| compound | symmetry | case | method | ionization energy [eV] |
|---|---|---|---|---|
| MgHgSe2 | P-4m2 | (001) surface | r²SCAN+rVV10 | 6.09 |
| LaBiO4 | C2/c | (021) surface | DFT-r2SCAN | 5.75 |
| Ba₆Y₂Ga₄O₁₅ | P2/c | (101) facet | DFT-r2SCAN | 4.16 |
| orthorhombic perovskite LaGaO₃ | - | (121) facet | r²SCAN+rVV10 | 6.47 |